DFT results

Formula	Space group	Functional	Remark	Formation energy from the elements [eV atom⁻¹]
TaNbMo8	P-1	BLYP	doubtful: it includes the strain energy of another functional's geometry	-0.1